Calculated properties

compound; space group; system; functional; remark; result; measured
VOF2; P2_1/c; Cl-for-O substitution (Cl_O), 1 in 8; hybrid DFT (HSE06); doubtful; calculated widest band gap in the vicinity of the Fermi level 3.176 eV; -
(010) AlZnCu4 surface; C2/m; 7.0 Å film; r2SCAN+D3(BJ); -; calculated bandgap energy 0.00 eV; -
Li2O; Pnma; -; DSH; -; "calculated widest band gap in the vicinity of the Fermi level 9.307 eV; calculated energy gap between occupied and unoccupied states 9.307 eV"; Li2O (Fm-3m): band gap = 8.0 eV (single crystal)
Zn3Cd2MgSe6; P3m1; neutral Mg-on-Cd antisite (Mg_Cd) (site 1 of 2), 36-atom cell; TASK; -; "calculated widest band gap in the vicinity of the Fermi level 2.574 eV; calculated energy gap between occupied and unoccupied states 2.574 eV"; -
MoW4Ta; P2_1/m; -; r2SCAN+SOC; -; density of electronic states g(E) within roughly 0.4 eV on either side of the Fermi level 0.371 states/eV per atom; -
BiSr3Ba3Sb2Cl3; Cm; -; LAK; -; m_h* (harmonic average over directions) 0.643 m_0; -
ordered CoGa0.2Al0.8; P4/mmm; -; DFT (PBEsol); -; density of electronic states g(E) within roughly 0.2 eV on either side of the Fermi level 0.502 states/eV per atom; -
Ru2IrCo3; Amm2; In substituting for Ru (site 1 of 2), 1 in 12; r2SCAN+rVV10; -; "density of electronic states g(E) within roughly 0.4 eV on either side of the Fermi level 1.118 states/eV per atom; DOS spin polarization near E_F 0.15 %; net spin magnetic moment per cell 34.47 μB; largest local magnetic moment (spin contribution) 1.889 μB"; -
Ga2Zr2La; I4/mmm; neutral interstitial La (La_i), 25-atom cell; r2SCAN+SOC; -; density of electronic states g(E) within roughly 0.4 eV on either side of the Fermi level 0.872 states/eV per atom; -
BaCuGe3; I4mm; Sr substituting for Ba, 1 in 5; DFT (r2SCAN); -; density of electronic states g(E) within roughly 0.4 eV on either side of the Fermi level 0.252 states/eV per atom; -
HfFeP; Pnma; (100) surface, 15.5 Å film; DFT (r2SCAN); -; density of electronic states g(E) within roughly 0.2 eV on either side of the Fermi level 0.627 states/eV per atom; -
HfGe2BiO8; I-4m2; -; DFT (PBEsol); -; formation energy -1.96 eV/atom; -
(110) Nb2TiZr2N5 surface; I4mm; 4.4 Å film; HSE12s; -; density of electronic states g(E) within roughly 0.2 eV on either side of the Fermi level 0.429 states/eV per atom; -
(110) AgAt surface; F-43m; 14.1 Å film; WC; doubtful: it includes the strain energy of another functional's geometry; γ_surf 0.04 J/m^2; -
Ga2IrBa; R-3m; -; PET-OMat-S (machine-learned potential); -; wavenumber of the lowest-lying optical phonon at the Brillouin zone centre (negative if imaginary) 63.65 cm⁻¹; -
(100) Eu2CN2Cl2 surface; C2/m; 4.7 Å film; hybrid DFT (HSE06); -; E_vac − E_VBM 4.00 eV; -
Ti3CAsN; P-3m1; O-for-N substitution (O_N), 1 in 8; DFT (PBEsol); -; density of electronic states g(E) within roughly 0.4 eV on either side of the Fermi level 0.426 states/eV per atom; -
(100) Sn2Au2Ba surface; P4/nmm; 4.8 Å film; vdW-DF3-opt2; -; calculated bandgap energy 0.00 eV; -
ordered Mg0.2Zn0.8O; R3m; N-for-O substitution (N_O) (site 4 of 5), 20% N; DFT (r2SCAN); doubtful: the moment doesn't fit the electron count, so bands are partly filled on this k-mesh; "net spin magnetic moment per cell 0.526 μB; largest local magnetic moment (spin contribution) 0.330 μB"; -
(100) NiRb2Sb2 surface; Cmcm; 14.7 Å film; DFT (LDA); doubtful: the gap is so narrow that the bands may be crossed or inverted; calculated minimum vertical band gap 0.086 eV; -
(110) Ti6N5 surface; C2/m; 4.3 Å film; DFT (r2SCAN); -; "nearest-neighbor distance averaged over all atoms 1.971 angstrom; film thickness t from the outermost nuclear positions 3.248 angstrom; minimum distance between any two atoms 1.918 angstrom"; -
Ra2LuMoO6; I4/mmm; P substituting for O, 1 in 18; r2SCAN-L; -; density of electronic states g(E) within roughly 0.4 eV on either side of the Fermi level 0.354 states/eV per atom; -
(110) Ag4PdCa5 surface; P4/mmm; 5.1 Å film; DFT (r2SCAN); -; work function 2.61 eV; -
(110) IrRu2Si3 surface; P4/mmm; 10.4 Å film; r2SCAN+SOC; -; density of electronic states g(E) within roughly 0.2 eV on either side of the Fermi level 0.284 states/eV per atom; -